Simulation summary

Within PET-MAD-S 1.6 (machine-learned potential), MgCd5S4Te2 (space group P1) is found to have a heat of formation of -0.8 eV atom⁻¹.
TaWCN (space group P-6m2) was studied in MS1, where its heat of formation equals -0.4 eV atom⁻¹.
Within MACE-MPA-0 (machine-learned potential), Ba2OsO6 (space group P-3m1) is found to have a heat of formation of -2.1 eV atom⁻¹.
LaSrMgIn (space group F-43m) was studied in DFT-r2SCAN, where its heat of formation equals -0.4 eV atom⁻¹.
AlLa₂Y (space group P4/mmm, no. 123) was studied in optB88-vdW, where its heat of formation equals -0.1 eV atom⁻¹.
Within DFT (LDA), Al3BP2As2 (space group Pmm2) is found to have a heat of formation of -0.3 eV atom⁻¹.
Within DFT (LDA), Ba2PCl (space group R-3m) is found to have a heat of formation of -1.8 eV atom⁻¹.
Within DFT-r2SCAN, La₂ZrTaGe₂ (space group Immm, no. 71) is found to have a heat of formation of -0.6 eV atom⁻¹.
Within DFT-PBEsol, HfZr₃Nb₄N₄ (space group I4mm, no. 107) is found to have a heat of formation of -1.2 eV atom⁻¹.
Within TM, CdGa₃ (space group P4/mmm, no. 123) is found to have a heat of formation of 0.0 eV atom⁻¹.
Ca₃Ta₂O₈ (space group C2/m, no. 12) was studied in r2SCAN+D3(BJ)-ATM, where its heat of formation equals -3.2 eV atom⁻¹.
MgPt₂In (space group I4/mmm, no. 139) was studied in DFT-r2SCAN, where its heat of formation equals -0.7 eV atom⁻¹.